Calculated properties

## LiBC7 [Pnma]
BEEF-vdW results
theoretical density: 2.03 g/cc
formation energy ΔEcp relative to the most competing phases: 63 meV per atom

## CoPt₄Be₃ [P4/mmm]
r²SCAN results
theoretical density: 15.12 g/cc
formation energy ΔEcp relative to the most competing phases: 25 meV per atom
cohesive energy (E_coh): 5.48 eV per atom
electronic density of states at the Fermi level N(EF): 0.26 per eV per atom

## NbPdZn₂ [P4/mmm]
r²SCAN results
theoretical density: 9.19 g/cc
formation energy ΔEcp relative to the most competing phases: 37 meV per atom
cohesive energy (E_coh): 3.72 eV per atom
electronic density of states at the Fermi level N(EF): 0.31 per eV per atom

## NaAgFe₂S₄ [Pc]
r²SCAN results
theoretical density: 3.45 g/cc
formation energy ΔEcp relative to the most competing phases: 26 meV per atom
cohesive energy (E_coh): 3.79 eV per atom

## Y₅C₃P [P2₁/m]
r²SCAN results
theoretical density: 4.89 g/cc
formation energy ΔEcp relative to the most competing phases: 14 meV per atom
cohesive energy (E_coh): 5.95 eV per atom
electronic density of states at the Fermi level N(EF): 0.26 per eV per atom

## HfTa₂W₄ [R-3m]
r²SCAN results
theoretical density: 16.91 g/cc
formation energy ΔEcp relative to the most competing phases: 102 meV per atom
cohesive energy (E_coh): 7.77 eV per atom
electronic density of states at the Fermi level N(EF): 0.42 per eV per atom

## MoSi₂O₇ [P6₃/mmc]
r²SCAN+rVV10 results
theoretical density: 2.85 g/cc
formation energy ΔEcp relative to the most competing phases: 248 meV per atom
cohesive energy (E_coh): 5.98 eV per atom

## BaZn₂MoN₄ [P3₁21]
r²SCAN results
theoretical density: 6.07 g/cc
cohesive energy (E_coh): 4.31 eV per atom

## MnAuGe [F-43m]
r²SCAN results
theoretical density: 9.47 g/cc
cohesive energy (E_coh): 3.66 eV per atom
electronic density of states at the Fermi level N(EF): 0.269 per eV per atom

## HfNbS [P4/nmm]
MS2 results
theoretical density: 9.41 g/cc
electronic density of states at the Fermi level N(EF): 0.47 per eV per atom

## Cu₇Fe₁₀TcO₂₄ [C2/m]
r²SCAN results
theoretical density: 5.56 g/cc
formation energy ΔEcp relative to the most competing phases: 36 meV per atom
cohesive energy (E_coh): 4.88 eV per atom

## SrMg₃In [Fm-3m]
r²SCAN results
theoretical density: 3.42 g/cc
formation energy ΔEcp relative to the most competing phases: 42 meV per atom
cohesive energy (E_coh): 2.08 eV per atom
electronic density of states at the Fermi level N(EF): 0.36 per eV per atom